DFT results

PBEsol gives the point defect Bi_Se (site 2 of 3) in Pb2Sn2SSe3 in P4mm (1 in 12) (remark: doubtful) a net spin magnetization integrated over the cell of 0.284 Bohr magnetons and a highest spin moment of any atom of 0.037 Bohr magnetons.
PBEsol predicts that the neutral point defect V_La in LaOH in R-3m (24-atom cell) has a net spin magnetization integrated over the cell of 1 Bohr magnetons and a highest spin moment of any atom of 0.051 Bohr magnetons.
PBEsol gives the neutral point defect V_Na in KNaPdS2 in Cmc2_1 (50-atom cell) (remark: doubtful) a net spin magnetization integrated over the cell of 0.195 Bohr magnetons and a highest spin moment of any atom of 0.019 Bohr magnetons.
r2SCAN+rVV10 gives Al substituting for Ge in K2MnGeF6 in R-3 (1 in 4) (remark: doubtful) a net spin magnetization integrated over the cell of 21 Bohr magnetons.
LDA gives Pb substituting for Bi in Ba2BiTaO6 in R-3 (1 in 4) (remark: doubtful) a net spin magnetization integrated over the cell of 0.406 Bohr magnetons and a highest spin moment of any atom of 0.100 Bohr magnetons.
r²SCAN gives the neutral point defect Zn_Y (8-fold site) in Y4FeZn3 in P4/mmm (32-atom cell) (remark: doubtful) a net spin magnetization integrated over the cell of 7.426 Bohr magnetons.
LDA gives Ge substituting for In in Li2InGaS4 in I-4 (1 in 4) (remark: doubtful) a net spin magnetization integrated over the cell of 0.064 Bohr magnetons and a highest spin moment of any atom of 0.010 Bohr magnetons.
PBEsol gives the neutral point defect V_Sc in ScSbO4 in C2/c (24-atom cell) a net spin magnetization integrated over the cell of 3 Bohr magnetons and a highest spin moment of any atom of 0.572 Bohr magnetons.
PBEsol gives the point defect Zn_Tl (6-fold site) in Cs2Tl3Br5 in C2/m (1 in 9) a net spin magnetization integrated over the cell of 1 Bohr magnetons and a highest spin moment of any atom of 0.124 Bohr magnetons.
r²SCAN predicts that the point defect Ni_In in K2NaInBr4 in P2/m (1 in 4) has a net spin magnetization integrated over the cell of 1 Bohr magnetons and a highest spin moment of any atom of 0.949 Bohr magnetons.
r²SCAN predicts that the neutral point defect V_Br in RbKBrI in P4/mmm (32-atom cell) has a net spin magnetization integrated over the cell of 1 Bohr magnetons and a highest spin moment of any atom of 0.009 Bohr magnetons.
SCAN+rVV10 gives Ga substituting for Sn (next to 3 S and 3 Te) in Pb4Sn2S3Te3 in P3m1 (1 in 6) (remark: doubtful: the moment doesn't fit the electron count, so bands are partly filled on this k-mesh) a net spin magnetization integrated over the cell of 0.555 Bohr magnetons and a highest spin moment of any atom of 0.045 Bohr magnetons.
r²SCAN gives the point defect Sc_V in magnesium metavanadate in C2/m (1 in 6) (remark: doubtful: the run may have ended in a false, metastable or unconverged electronic or spin state) a net spin magnetization integrated over the cell of 2 Bohr magnetons and a highest spin moment of any atom of 0.940 Bohr magnetons.
DD-RSH-CAM gives the point defect Mo_Ga in chalcopyrite AGSe in I-42d (1 in 10) a net spin magnetization integrated over the cell of 1 Bohr magnetons and a highest spin moment of any atom of 0.746 Bohr magnetons.
optB88-vdW+U gives the neutral point defect H_i in CaCr2Se4 in P2/m (28-atom cell) a net spin magnetization integrated over the cell of 25 Bohr magnetons and a highest spin moment of any atom of 3.594 Bohr magnetons.
r²SCAN gives the neutral point defect V_I (site 2 of 2) in CuFeI4 in C2 (36-atom cell) a net spin magnetization integrated over the cell of 1 Bohr magnetons and a highest spin moment of any atom of 3.552 Bohr magnetons.
PBEsol predicts that the neutral point defect Cu_i in K3InCl6 in R-3 (30-atom cell) has a net spin magnetization integrated over the cell of 1 Bohr magnetons and a highest spin moment of any atom of 0.227 Bohr magnetons.
r²SCAN gives the neutral point defect V_In (site 3 of 5) in In5GaN6 in Cm (36-atom cell) a net spin magnetization integrated over the cell of 3 Bohr magnetons and a highest spin moment of any atom of 0.707 Bohr magnetons.
GAM gives the neutral point defect Ba_i in Ba3NiN2O in P4/mmm (28-atom cell) a net spin magnetization integrated over the cell of 6.001 Bohr magnetons and a highest spin moment of any atom of 0.875 Bohr magnetons.
optB88-vdW gives the point defect Cl_Se in K2AgVSe4 in Fddd (1 in 16) a net spin magnetization integrated over the cell of 1 Bohr magnetons and a highest spin moment of any atom of 0.986 Bohr magnetons.
r2SCAN+rVV10 gives the point defect Fe_Zn in wurtzite zinc telluride (25% Fe) a net spin magnetization integrated over the cell of 3.929 Bohr magnetons and a highest spin moment of any atom of 3.459 Bohr magnetons.
vdW-DF-C09 gives the point defect Nb_Ru in Sr3CoRuO6 in R-3c (1 in 4) a net spin magnetization integrated over the cell of 17 Bohr magnetons and a highest spin moment of any atom of 2.531 Bohr magnetons.
r²SCAN predicts that the point defect Sc_Zn in wurtzite zinc(II) selenide in P6_3mc (1 in 24) (remark: doubtful: the moment doesn't fit the electron count, so bands are partly filled on this k-mesh) has a net spin magnetization integrated over the cell of 0.750 Bohr magnetons and a highest spin moment of any atom of 0.467 Bohr magnetons.
PBEsol+D3(BJ) gives a neutral Rb vacancy in RbK3Au2Sb2 in Pm (32-atom cell) (remark: doubtful) a net spin magnetization integrated over the cell of 0.175 Bohr magnetons and a highest spin moment of any atom of 0.029 Bohr magnetons.